compound & case & functional & remark & result \\
\hline
H_i near the SiO2/Si(001) interface in model 2 & 1.1 Å into the Si from interface 1, bonded to 2 Si at charge +1, bonded to 1 Si at charge -1 & DFT-HSE06 & one site in one model; a metastable level; includes a wider rearrangement of the stack; its depth differs with its charge; this method missed its lab check & (0/-1) charge transition level above the Si VBM 0.68 eV; trap level depth Ec − Et for the 0/-1 transition, relative to Ec of silicon 0.45 eV; 0/-1 CTL referenced to the VBM of amorphous SiO2 4.44 eV; EC − Et (0/-1, a-SiO2) 3.03 eV \\
N vacancy with added H near the Si3N4/Si(001) interface & in the amorphous Si3N4, 2.1 Å away from interface 1 & HISS & one site in one model; one charge is only metastable; includes a wider rearrangement of the stack; its rebonding leaves an atom further out short of a bond; the defect moves or rebonds away from this site; its depth differs with its charge; the same calculation in HSE06 missed its lab check & (0/-2) charge transition level above the Si VBM 2.34 eV; (-1/-2) charge transition level above the Si VBM 1.95 eV \\